HSE06@PBE predicts that MgHgCl4 (P-4m2) has a theoretical smallest direct gap of 3.678 eV.
HSE06@PBE gives cinnabar CdTe (with the lattice vectors of HgTe) a theoretical smallest direct gap of 0.921 eV. Experimentally, unstrained CdTe (cubic, F-43m) has a band gap of 1.45 eV.
DFT-LDA predicts that CdInGaO4 (Imma) (-2.25% biaxial strain in the (100) plane) has a theoretical smallest direct gap of 0.933 eV.
HSE06@PBE predicts that Zn4S3Se (P3m1) (ε_[11-20] = -1%, uniaxial) has a theoretical smallest direct gap of 2.682 eV.
GW (G0W0@PBEsol) gives Zn3S2Se (P3m1) a theoretical smallest direct gap of 2.299 eV.
HSE03 predicts that an ultrathin sheet of SnBiInSe4 has a theoretical smallest direct gap of 1.274 eV.
B3LYP predicts that GeSiO4 (P21) has a theoretical smallest direct gap of 6.079 eV.
HSE06@PBE gives Na2PdAs2 (Cmcm) (remark: doubtful: the step to a band edge, which was taken from another method's bands, may not hold here) a theoretical smallest direct gap of 1.155 eV.